Simulation summary

MgHfPdIn (F-43m) by r²SCAN => energy of formation -0.40 eV per atom
Mn2NiAuN (P4/mmm) by r²SCAN => reflectance (450 nm) 45 %, reflectance (550 nm) 52 %, reflectance (633 nm) 46 %, reflectance (650 nm) 46 %